Simulation summary

One impact of a neutral 25 eV Ar atom on (100)-oriented Si0.5Ge0.5 (2×1 surface reconstruction, termination of 1 H/dimer atom) (perpendicular incidence, target point 0.1 Å from the highest Si, line 0.50 Å from H lying 1.4 Å above the top and 0.10 Å from Si lying at the top, substrate at 0 K, depth zero at the host's highest atom and negative above it) was studied in r²SCAN molecular dynamics (remark: one trajectory, not a mean), where its potential energy gained by the system at time 33.4 fs equals 11.60 eV, its potential energy gained by the system at time 67.3 fs equals 13.07 eV, its potential energy gained by the system at time 143.3 fs equals 18.62 eV, its potential energy gained by the system at time 212.4 fs equals 16.99 eV, its potential energy gained by the system at time 329.6 fs equals 14.04 eV and its potential energy gained by the system at time 405.4 fs equals 12.40 eV.